{"formula": "AlInNSb", "sg": "#156", "case": "(11-20) surface, slab thickness = 9.7 Å", "xc": "r2SCAN", "density of states within about 0.2 eV of the Fermi level [states/eV per atom]": 0.078}
{"formula": "Mo2WS2Se4", "case": "neutral Mo vacancy (V_Mo) (next to 6 Se) in a sheet, periodic cell with 27 atoms", "xc": "PBE", "remark": "doubtful: the moment doesn't fit the electron count, so bands are partly filled on this k-mesh", "net spin moment of the cell [μB]": 1.794, "largest spin moment on one atom [μB]": 0.209}
{"formula": "SnGeO4", "sg": "Cmmm", "xc": "LDA", "shear modulus (Hill average) [GPa]": 111.9, "Young's modulus (Hill average) [GPa]": 289.0}
{"formula": "Cu8SbAs3", "sg": "Amm2", "xc": "PBE", "density of states within about 0.4 eV of the Fermi level [states/eV per atom]": 0.320}